DFT results

## fluorite CdF2, neutral F self-interstitial, 24-atom simulation cell, F-rich chemical potentials
SevenNet-0 (machine-learned potential) results
energy of formation: 0.50 eV

## YAlSi (Cmcm), neutral Si vacancy, 36-atom cell, from the pure elements
PBEsol results
energy of formation: 1.65 eV

## chalcopyrite CuAlS2 (No. 122), neutral vacancy on the S sublattice, 32 atoms per supercell, pure elements as reference
PET-OMat-S (machine-learned potential) results
energy of formation: 3.31 eV

## GeSi2N4 (No. 6), neutral vacancy on the N sublattice (site 3 of 8), 28 atoms per supercell, pure elements as reference
PBEsol results
energy of formation: 5.53 eV

## theta-Al2O3, neutral vacancy on the Al sublattice (6-fold site), 30-atom simulation cell, Al-rich chemical potentials
PBEsol results
energy of formation: 12.73 eV

## NaCl-type SnSe, neutral H in an interstitial position, 32-atom simulation cell, Se-rich chemical potentials
PBEsol results
remark: doubtful
energy of formation: 1.12 eV

## W4MoN5 (No. 187), neutral vacancy on the W sublattice (site 1 of 2), 40 atoms per supercell, pure elements as reference
r2SCAN results
remark: doubtful: it includes the strain energy of another functional's geometry
energy of formation: -2.73 eV

## Ti3Mo3C2P4 (No. 164), neutral Ti self-interstitial, 48 atoms per supercell, pure elements as reference
PBEsol results
energy of formation: 2.96 eV

## Se (No. 152), neutral Se self-interstitial, 27 atoms per supercell, pure elements as reference
PBE+D3(BJ) results
energy of formation: 1.75 eV

## calcite-type GaBO3 (No. 167), neutral vacancy on the Ga sublattice, 40 atoms per supercell, pure elements as reference
r2SCAN results
energy of formation: 11.02 eV

## Al3As3N8 (No. 6), neutral H in an interstitial position, 28 atoms per supercell, pure elements as reference
PBE results
energy of formation: -0.96 eV

## GaP (No. 166), neutral H in an interstitial position, 28-atom simulation cell, Ga-rich chemical potentials
MACE-MPA-0 (machine-learned potential) results
energy of formation: 0.31 eV

## InGa2AlO6 (No. 8), neutral In on the Ga site (4-fold site), 30 atoms per supercell, pure elements as reference
r2SCAN results
remark: doubtful: it includes the strain energy of another functional's geometry
energy of formation: 1.45 eV

## costibite CoSbS, neutral Sb on the Co site, 24 atoms per supercell, pure elements as reference
SevenNet-0 (machine-learned potential) results
energy of formation: 1.59 eV

## antifluorite Li2O, neutral vacancy on the O sublattice, 48-atom simulation cell, Li-rich chemical potentials
PBEsol+D3(BJ) results
energy of formation: 1.13 eV

## InGa4N5 (No. 82), neutral vacancy on the N sublattice (next to 3 Ga and 1 In), 30 atoms per supercell, pure elements as reference
r2SCAN results
energy of formation: 3.50 eV

## TiWAl6 (P4/mmm), neutral W vacancy, 32-atom cell, from the pure elements
PBE results
energy of formation: 0.46 eV

## Sc2InN3 (No. 71), neutral O in an interstitial position, 30-atom supercell under +2.4% (001) biaxial strain ({110} of the parent cubic lattice), pure-element chemical potentials
MACE-MPA-0 (machine-learned potential) results
energy of formation: 0.52 eV

## Pt2AgZn (Pmmm), neutral Pt vacancy, under +1% of biaxial strain in the (100) plane ({100} on the underlying tetragonal axes), 32-atom cell, from the pure elements
PBE results
remark: doubtful: it includes the strain energy of another functional's geometry
energy of formation: 1.24 eV

## β-Si3N4 (No. 176), neutral Li in an interstitial position, 28-atom simulation cell, N-rich chemical potentials
revTPSS results
remark: doubtful: it includes the strain energy of another functional's geometry
energy of formation: 2.10 eV

## LaB6 (No. 221), neutral La self-interstitial, 28-atom simulation cell, La-rich chemical potentials
r2SCAN+rVV10 results
remark: doubtful: it includes the strain energy of another functional's geometry
energy of formation: 11.30 eV

## Cd2Zn4Se3Te3 (P3m1), neutral Te vacancy (site 1 of 3), 36-atom cell, from the pure elements
PBEsol results
energy of formation: 3.12 eV

## Si2GeC (No. 115), neutral H in an interstitial position, 32 atoms per supercell, pure elements as reference
PET-OMat-S (machine-learned potential) results
energy of formation: 0.58 eV

## CaPd2Si2 (No. 139), neutral vacancy on the Pd sublattice, 25 atoms per supercell, pure elements as reference
TPSS results
remark: doubtful: it includes the strain energy of another functional's geometry
energy of formation: 2.03 eV